DFT-r2SCAN gives AlBeNaO3 in Cc a net magnetization of 0.00 μ_B/atom.

r2SCAN+rVV10 gives Ac2Pm3As2S2 in P-3m1 (remark: 4f moments left out; the magnetic order is undecided) a net magnetization of 0.19 μ_B/atom.